formula; system; functional; remark; upper edge of the ALD window within the scanned range of 50 to 400 °C [°C]
thermal ALD of Ru on Ru(0001) from Ru(dmpd)2, then O2, then CH3OH; doses: 10 Pa for 2 s then 100 Pa for 10 s then 100 Pa for 10 s, with 5 s purges, dmpd: 2,4-dimethylpentadienyl; a mean-field microkinetic model on rev-vdW-DF2 (worse than guessing on published processes); "this model missed its lab check; the model has no sink for the precursor's carbon, so any that stays limits growth; no sign that the precursor is stable; rests on which adsorbates are assumed to crowd each other; the precursor may go on decomposing, so the real window may end far lower; the film may be impure"; 400
thermal ALD growth of Mo on the Mo(321) surface by alternating pulses of CpMo(η3-allyl)(CO)2 and HCOOH; doses: 10 Pa for 2 s then 100 Pa for 10 s, with 5 s purges; a mean-field microkinetic model on rev-vdW-DF2 (worse than guessing on published processes); "this model missed its lab check; every site acts as a step edge in the model; the precursor already loosens a ligand as it lands; the model has no sink for the precursor's carbon, so any that stays limits growth; no sign that the precursor is stable; saturation is unsure, as dense layers rebuild the surface; rests on which adsorbates are assumed to crowd each other; the precursor may go on decomposing, so the real window may end far lower; the film may be impure"; 400
thermal Ir ALD on Ir(111) (Ir(Me-amd)(CO)2 + O2); doses: 10 Pa for 2 s then 100 Pa for 10 s, with 5 s purges, Me-amd: N,N'-dimethylacetamidinate; a mean-field microkinetic model on optB88-vdW//rev-vdW-DF2 (worse than guessing on published processes); "this model missed its lab check; the model has no sink for the precursor's carbon, so any that stays limits growth; no sign that the precursor is stable"; 275
thermal atomic layer deposition of Rh on the (111) face of rhodium from (η4-buta-1,3-diene)(η5-cyclopentadienyl)rhodium(I) followed first by O2 and then by H2; doses: 10 Pa for 2 s then 100 Pa for 10 s then 100 Pa for 10 s, with 5 s purges; a mean-field microkinetic model on r2SCAN+rVV10//rev-vdW-DF2 (worse than guessing on published processes); "this model missed its lab check; the precursor already loosens a ligand as it lands; the model has no sink for the precursor's carbon, so any that stays limits growth; no sign that the precursor is stable; the slab's lower magnetic state isn't used"; 400
thermal ALD of IrSi on Si-terminated IrSi(011) (axes b < a < c) from Ir(C2H4)2Cp, then Si2Cl6, then H2; doses: 10 Pa for 2 s then 100 Pa for 10 s then 100 Pa for 10 s, with 5 s purges; a mean-field microkinetic model on r2SCAN+rVV10//rev-vdW-DF2 (worse than guessing on published processes); "this model missed its lab check; growth from the precursor alone may be false; the model has no sink for the precursor's carbon, so any that stays limits growth; no sign that the precursor is stable"; 400
Rh(CH2CHCH2)3/Si2H6 thermal ALD process for RhSi on Si-terminated RhSi(011) (MnP type, b < a < c setting); doses: 10 Pa for 2 s then 100 Pa for 10 s, with 5 s purges; a mean-field microkinetic model on RPBE//rev-vdW-DF2 (worse than guessing on published processes); "this model missed its lab check; growth from the precursor alone may be false; the precursor already loosens a ligand as it lands; the model has no sink for the precursor's carbon, so any that stays limits growth; no sign that the precursor is stable"; 300
thermal ALD of CoAl on Al/Co-terminated CoAl(110) from Co(CO)3(NO), then Al(CH3)2Cl, then H2; doses: 10 Pa for 2 s then 100 Pa for 10 s then 100 Pa for 10 s, with 5 s purges; a mean-field microkinetic model on RPBE//rev-vdW-DF2 (worse than guessing on published processes); "this model missed its lab check; growth from the precursor alone may be false; the model has no sink for the precursor's carbon, so any that stays limits growth; no sign that the precursor is stable; saturation is unsure, as dense layers rebuild the surface"; 400
thermal ALD of Ni2Si on Ni-terminated δ-Ni2Si(100) (axes b < a < c) from Ni(iPr-dad)2, then SiCl4, then H2; doses: 10 Pa for 2 s then 100 Pa for 10 s then 100 Pa for 10 s, with 5 s purges, iPr-dad: 1,4-diisopropyl-1,4-diazabutadiene; a mean-field microkinetic model on r2SCAN+rVV10//rev-vdW-DF2 (worse than guessing on published processes); "this model missed its lab check; growth from the precursor alone may be false; the model has no sink for the precursor's carbon, so any that stays limits growth; no sign that the precursor is stable; near this end, growth that counts as self-limited may still rise with the dose"; 325
RhAl film grown by thermal ALD from successive Rh(CH2CHCH2)(CO)2, Al(CH3)3 and H2 exposures, in that order, on Al/Rh-terminated RhAl(110); doses: 10 Pa for 2 s then 100 Pa for 10 s then 100 Pa for 10 s, with 5 s purges; a mean-field microkinetic model on r2SCAN+rVV10//rev-vdW-DF2 (worse than guessing on published processes); "this model missed its lab check; the model has no sink for the precursor's carbon, so any that stays limits growth; no sign that the precursor is stable"; 350